Formula & Symmetry & System & Method & Remark & Result \\
\hline
AgCdHfZr & P4mm & - & PET-MAD-S 1.6 (machine-learned potential) & doubtful: it relaxed to a cell whose proportions differ from the given one's by over 8% & formation enthalpy -0.10 eV per atom \\
BaNi & P6$_3$/mmc & - & SevenNet-0 (machine-learned potential) & - & formation enthalpy 0.04 eV per atom \\
Co$_8$Pd & I4/mmm & (001)-plane biaxial strain: +1% & r2SCAN+rVV10 & - & volume per atom 11.3 Å³ per atom \\
SSeW & P$\bar{3}$m1 & (0001)-plane biaxial strain: -2.4% & r2SCAN+D3(BJ) & - & lattice constant a 3.155 Å; unit-cell edge length c 12.87 Å; calculated density 8.827 g/cm³; average nearest-neighbor distance 2.434 Å; minimum first-shell distance around W 2.395 Å; longest W bond length in the first coordination shell 2.511 Å \\
H$_4$SeY$_2$ & R$\bar{3}$m & - & WC & - & electron effective mass 0.53 m_e \\
As$_3$B$_6$PSb$_2$ & P1 & - & r²SCAN & - & static dielectric constant κ 10.2 \\
ordered In$_{0.2}$Ga$_{0.6}$Al$_{0.2}$P & R3m & - & rev-vdW-DF2 & - & electron effective mass 0.12 m_e \\
CGe$_6$Si & R3m & uniaxial [0001] strain of +1%, laterally clamped & GGA-PBEsol & - & D(E) averaged from about 0.2 eV below to about 0.2 eV above E$_F$ 0.091 states/eV per atom; strain energy per atom 1.144 meV per atom; uniaxial stress (+ tensile, − compressive) 1.842 GPa \\
BaMg$_3$Se$_4$ & Pm$\bar{3}$m & - & r²SCAN & - & calculated density 4.234 g/cm³; average nearest-neighbor distance 2.955 Å; lattice constant a 5.909 Å; average nearest-neighbor distance around Mg (CN = 6) 2.955 Å; average nearest-neighbor distance around Ba (CN = 6) 2.955 Å \\
palladium tetrafluoride & Fdd2 & (001)-plane biaxial strain: +1.6% & r²SCAN & without LO-TO splitting & maximum zone-center phonon frequency (no LO-TO splitting) 667 cm⁻¹ \\
ZrPtNi4 & F-43m & at 2.5 GPa & PET-OMat-S (machine-learned potential) & - & lowest ω$_{opt}$(Γ) (< 0 if imaginary) 119.4 cm⁻¹ \\
AsLaRu$_2$Si & I4mm & - & PET-OMAD-S (machine-learned potential) & without LO-TO splitting & maximum zone-center phonon frequency (no LO-TO splitting) 373 cm⁻¹ \\
Ge$_2$Zn & Fm$\bar{3}$m & - & HSE & doubtful: the k-mesh, or the interpolation on it, may be too coarse & D(E) averaged from about 0.2 eV below to about 0.2 eV above E$_F$ 0.093 states/eV per atom \\
NbCoNiAl & F-43m & - & HSE & - & total magnetic moment per atom 0.62 μ_B/atom \\
CdSi & Pnma & on the lattice of MgSi & LAK & - & D(E) averaged from about 0.4 eV below to about 0.4 eV above E$_F$ 0.229 states/eV per atom \\
CoSi$_2$Y & Cmcm & - & PET-OMat-S (machine-learned potential) & - & volume per atom 16.2 Å³ per atom \\
AgCaLaSe$_3$ & P2$_1$/m & - & GGA-PBEsol & - & polycrystalline transverse sound velocity 2.203 km s⁻¹; θ$_D$ from elastic constants 249.0 K \\
AlCo$_3$V$_2$ & P4/mmm & - & PET-OMat-S (machine-learned potential) & - & G$_{VRH}$ 91.71 GPa; VRH Young's modulus 235.3 GPa; C$_{11}$ 260.4 GPa; C$_{12}$ 146.6 GPa; C$_{13}$ 130.8 GPa; C$_{33}$ 289.7 GPa \\
AlGePt$_2$ & Pmc2$_1$ & - & HSE & - & calculated energy band gap 0.00 eV \\
Al$_4$ScV$_2$ & I4/mmm & - & SevenNet-0 (machine-learned potential) & - & volume per atom 16.3 Å³ per atom \\
ordered Sn$_{0.25}$Ge$_{0.5}$Si$_{0.25}$Se$_2$ & P$\bar{4}$ & - & GGA-PBEsol & - & electron effective mass 0.78 m_e \\
NbNiCuAl & F-43m & - & SCAN & - & formation enthalpy -0.35 eV per atom \\
AlInScZr & I4/mmm & - & HSE & - & incompressibility 90 GPa \\
AuP$_3$Si$_2$Sr & P2$_1$/m & - & r²SCAN & - & hole effective mass m$_h$* harmonically averaged over directions 0.386 m_e; highest zone-center phonon frequency of the computed cell 511.8 cm⁻¹ \\